{"compound": "NaSrPt6B2", "space_group": "#191", "method": "r2SCAN meta-GGA", "resistivity times mean free path along worst axis [×10⁻¹⁶ Ω m²]": 20.7}
{"compound": "La2YbH8", "space_group": "Immm", "method": "r2SCAN meta-GGA", "resistivity times mean free path along worst axis [×10⁻¹⁶ Ω m²]": 98.6, "spin polarisation of current [%]": 2}